First-principles data

stannite Cu2BeSnS4(001) surface
functional: r2SCAN
remark: may be polar
E_surf: 1.29 J/m²

MgGa2GeN4(110) surface (Pmn21, #31)
functional: r2SCAN+rVV10
E_surf: 1.93 J/m²

Be2Sn2As3P (C2), (111) surface
functional: r2SCAN
remark: may be polar
E_surf: 0.90 J/m²

ω-tungsten diboride(20-23) surface
functional: r2SCAN
E_surf: 2.54 J/m²